Formula	System	Theory	Remark	Result
titanium substituting for silicon with added hydrogen close to the interface between Si4O5N2 and Si(001)	depth in Si = 3.1 Å, relative to interface 1	HSE06 hybrid DFT	one site in one model; not checked against measurements	trap energy ET − EV for the 0/-1 transition, referenced to the Si valence band 0.93 eV
H interstitial near the interfaces of ZrO2 on SiO2 on Si(001)	2.7 Å into amorphous SiO2 from interface 3 (second SiO2/ZrO2 interface), bonded to 1 O at charge +1 and to 1 Si at charge -1	HSE06 hybrid DFT	one site in one model; not converged with the cell's size; this method missed its lab check	trap energy ET − EV for the +1/-1 transition, referenced to the Si valence band 0.45 eV; (+1/-1) charge transition level below the CBM of Si 0.67 eV; Fermi level above the amorphous ZrO2 VBM at which charge states +1 and -1 have equal formation energy 3.75 eV; thermodynamic transition level (+1/-1), energy below the conduction band minimum of amorphous ZrO2 1.31 eV; Fermi level above the amorphous SiO2 VBM at which charge states +1 and -1 have equal formation energy 4.26 eV; thermodynamic transition level (+1/-1), energy below the conduction band minimum of amorphous SiO2 3.21 eV
a Si vacancy near the interface of HfSiO4 on Si(001)	4.6 Å into the Si from interface 1, the upper (001) face of Si against HfSiO4, at a site bonded to 4 Si	r2SCAN meta-GGA	one site in one model; one charge is only metastable; a nearby site is lower; a lower state of another sort isn't counted; not converged with the cell's size; the same calculation in HSE06 missed its lab check	trap energy ET − EV for the +2/+1 transition, referenced to the Si valence band -0.28 eV; trap energy ET − EV for the +1/0 transition, referenced to the Si valence band -0.05 eV; trap energy ET − EV for the -1/-2 transition, referenced to the Si valence band 0.82 eV
V_O+N near the SiO2-on-Si(001) interface (model 3)	depth in Si = 0.3 Å, relative to interface 1	HSE06 hybrid DFT	one site in one model; a metastable level; this method missed its lab check	trap energy ET − EV for the 0/-1 transition, referenced to the Si valence band 0.37 eV
H interstitial close to the Si(001)/HfO2 interface	0.2 Å into the Si from interface 1, the upper (001) face of Si against HfO2, bonded to 1 O at charge +1, bonded to 2 Hf at charge -1	HISS	one site in one model; one charge is only metastable; its rebonding leaves an atom further out short of a bond; its depth differs with its charge; the same calculation in HSE06 missed its lab check	trap energy ET − EV for the +1/0 transition, referenced to the Si valence band 2.97 eV
a Si vacancy near the interface of Si2N2O on Si(001)	3.5 Å into the Si from interface 1, at a site bonded to 4 Si	HISS	one site in one model; one charge is only metastable; a nearby site is lower; a lower state of another sort isn't counted; a broken-symmetry spin state; the same calculation in HSE06 missed its lab check	trap energy ET − EV for the +2/+1 transition, referenced to the Si valence band -0.19 eV; trap energy ET − EV for the -1/-2 transition, referenced to the Si valence band 1.47 eV